DFT results

* CrB-type nickel monoboride, +0.75% strain applied along the [001] axis: PET-MAD-S 1.6 (machine-learned potential) (remark: without LO-TO splitting) maximum zone-center phonon frequency (no LO-TO splitting) 721 cm⁻¹
* NiAs-type molybdenum mononitride, +4.5% strain applied along the [11-20] axis: PET-OMat-S (machine-learned potential) strain energy 22.45 meV/atom, uniaxial stress (tension positive) 15.28 GPa